Calculated properties

Crystal	Symmetry	Case	Method	Remark	Barrier to migration parallel to the (001) plane [eV]	Upper limit on the migration energy for diffusion in all three dimensions [eV]	Energy of the highest solute–vacancy exchange transition state above the lowest-energy solute–vacancy pair [eV]
MoC	P-6m2	Be diffusion by exchange with a vacancy, on Mo's site, paired with a vacancy of Mo	RPBE on r2SCAN geometries	not checked against measurements; activation energies built on it missed their lab check	2.39	3.14	0.30